DFT-r2SCAN gives polar orthorhombic (Pca21) HfO2 ((111) film at -1% biaxial strain, single domain, axis 1 the long one and 3 along the polarization as counted from fluorite) (remark: not checked against measurements) an elastic stiffness C11 of 423 GPa, an elastic stiffness C22 of 428 GPa, an elastic stiffness C33 of 416 GPa, an elastic stiffness C23 of 141 GPa, an elastic stiffness C13 of 127 GPa and an elastic stiffness C12 of 166 GPa.
transition-state theory on rev-vdW-DF2//r2SCAN+rVV10 gives the reaction PH2(tBu) → PH(tBu)* + H* (PH2(tBu) = (tert-butyl)phosphine) on amorphous Al2O3 surface with an OH density of 7.2 nm⁻² (at a gas pressure of 10 Pa, in a 1.11 nm² simulation cell) (remark: this method missed its lab check on sticking probabilities; one patch of a glass that a learned potential made; the slab has a lower form; with estimated vibrations) a log10 k_fwd (k_fwd in s⁻¹, adsorbed reactant) at 250 °C of -9.3.